| crystal | system | method | remark | ⁶⁷Zn NMR quadrupolar coupling parameter C_Q [MHz] | quadrupole asymmetry parameter η |
|---|---|---|---|---|---|
| amorphous InGaZnO4 quenched at 270 K/ps | Zn atom (bonded to 4 O; 2.45 Å from the defect) at interstitial H (charge -1; as a hydroxyl; nearest metals Ga at 2.3 Å, Ga at 2.3 Å, Zn at 2.4 Å, Zn at 2.5 Å and In at 3.2 Å) | DFT-r2SCAN | such values missed their lab check; a learned potential made the glass; metals trap two of the electrons, and in HSE06 such forms are almost never as stable as charge +1; includes a lasting rearrangement of the glass | 42.4 | 0.42 |